Simulation summary

Calculations on interstitial O in IGZO (InGaZnO$_4$) (P2/m) (Ga and Zn ordered in rows, charge -2, atom: O with 1 Ga at 1.87 Å, 3 Zn at 1.97 to 2.19 Å and 1 O at 2.42 Å, part of the defect) with HSE06 ΔSCF on r2SCAN geometries (remark: such values missed their lab check) yield an O 1s BE shift referenced to the mean over O sites in the pristine host of -2.26 eV. With B3LYP-D4/C-PCM with no outer waters, we obtain for the aqueous species NbO(O$_2$)(OH)$_3$(H$_2$O)²⁻ (distorted pentagonal bipyramidal, singlet, ligand bound by 2 O; ligand, in any protonation state: peroxide) a length of the shortest bond between Nb and the ligand's O of 2.031 Å, a longest bond length from Nb to the ligand's O of 2.040 Å, a r(Nb-oxo) of 1.771 Å, a smallest Nb–O bond length to a hydroxido ligand of 2.078 Å, a longest Nb–OH bond of 2.087 Å and a Nb–O(water) bond distance of 2.589 Å. With r2SCAN+rVV10, we obtain for Ir(111) with Cu in a quarter of its top layer (remark: the added element's arrangement is assumed) an ε$_d$ (surface-layer Cu, E$_F$ = 0) of -2.48 eV and an ε$_d$ (surface-layer Ir, E$_F$ = 0) of -2.13 eV. Calculations on H$_3$PO$_4$-promoted Si–N hydrolysis of the silicon nitride model cluster Si(NH$_2$)$_3$-NH$_2$ in water (3 extra explicit H2O, [etchant] = 1 M, associative pathway) with ωB97M-V/SMD//B3LYP-D4 (remark: this method missed its lab check; in ωB97M-V/SMD it lies below a neighboring minimum, so is no barrier from that side) yield a free energy of the third transition state (2 hydrogen transfers) relative to the isolated reactants at 25 °C of -17.6 kJ mol⁻¹.